Calculated properties

HfZrZn4 (Immm), (100) surface, 8.5 Å film | r²SCAN+SOC | surface energy: 1.87 J/m2
YbPdBi (#216) | PBEsol | density of states within about 0.4 eV of the Fermi level: 5.599 states/eV per atom